Calculated properties

GGA-PBEsol gives Cd2HgS3SeZn (space group Pm) a ΔE_f of -0.54 eV per atom. HSE06 predicts that HfMoRhZr (space group F-43m) has a ΔE_f of -0.56 eV per atom. HSE06 predicts that In2Ni3Sn (space group P6/mmm) (remark: doubtful: it includes the strain energy of another functional's geometry) has a ΔE_f of -0.25 eV per atom. MACE-MPA-0 (machine-learned potential) predicts that CdMg3O4 (space group Pmm2) has a ΔE_f of -2.31 eV per atom.